Calculations on a free-standing (110) film of 2 cation layers cut from tetragonal (P42/nmc) ZrO2 (indexed on a 3.6 × 3.6 × 5.2 Å cell, in-plane lattice relaxed, with areas as cut, bare) with r2SCAN+rVV10 (remark: not checked against measurements; the film left that phase as it relaxed, and what it became depends on the search) yield a mean interplanar spacing of cation planes 1 and 2 over both film surfaces, indexed from each surface inwards of 2.413 Å.

With r2SCAN+rVV10, we obtain for a free-standing (101) film of 8 cation layers cut from polar orthorhombic (Pca21) Hf0.5Zr0.5O2 (polar axis c, Hf and Zr in alternate planes, with 1 × (O added as a peroxide) on each face per 37 Å² cell) (remark: not checked against measurements; it may have no barrier to the lower form; only metastable) a distance between cation planes 1 and 2, counting from the positively polarised side of 1.363 Å, a distance between cation planes 2 and 3, counting from the positively polarised side of 2.064 Å, a distance between cation planes 3 and 4, counting from the positively polarised side of 1.710 Å, a distance between cation planes 4 and 5, counting from the positively polarised side of 1.837 Å, a distance between cation planes 5 and 6, counting from the positively polarised side of 1.836 Å and a distance between cation planes 6 and 7, counting from the positively polarised side of 1.894 Å.

With r2SCAN+rVV10, we obtain for an unsupported w-AlN(0001) film (P6_3mc, 6 cation layers) (2×2 cell, with 1 × (Cl⁻ added on the positive face and H⁺ added on the negative face) per 33 Å² cell, faces named by its polarization as cut) (remark: not checked against measurements; the film left that phase as it relaxed, and what it became depends on the search) a distance between cation planes 1 and 2, counting from the positively polarised side of 2.377 Å, a distance between cation planes 2 and 3, counting from the positively polarised side of 2.734 Å, a distance between cation planes 3 and 4, counting from the positively polarised side of 2.433 Å, a distance between cation planes 4 and 5, counting from the positively polarised side of 2.731 Å and a distance between cation planes 5 and 6, counting from the positively polarised side of 2.375 Å.

Calculations on a free-standing (101) film of 8 cation layers cut from monoclinic (P21/c) HfO2 (with 3 H2O taken up on each face per 41 Å² cell) with r2SCAN+rVV10 (remark: not checked against measurements) yield a mean interplanar spacing of cation planes 1 and 2 over both film surfaces, indexed from each surface inwards of 1.587 Å, a mean interplanar spacing of cation planes 2 and 3 over both film surfaces, indexed from each surface inwards of 1.726 Å, a mean interplanar spacing of cation planes 3 and 4 over both film surfaces, indexed from each surface inwards of 1.664 Å and a mean interplanar spacing of cation planes 4 and 5 over both film surfaces, indexed from each surface inwards of 1.694 Å.

With r2SCAN+rVV10, we obtain for a free-standing (100) film of 6 cation layers cut from body-centred tetragonal (P42/mnm) ZnO (planes indexed in a 5.5 × 5.5 × 3.3 Å lattice, (2×1) surface mesh, loading of 4 H2O/36 Å² on each face) (remark: not checked against measurements) a mean interplanar spacing of cation planes 1 and 2 over both film surfaces, indexed from each surface inwards of 2.768 Å, a mean interplanar spacing of cation planes 2 and 3 over both film surfaces, indexed from each surface inwards of 2.751 Å and a mean interplanar spacing of cation planes 3 and 4 over both film surfaces, indexed from each surface inwards of 2.750 Å.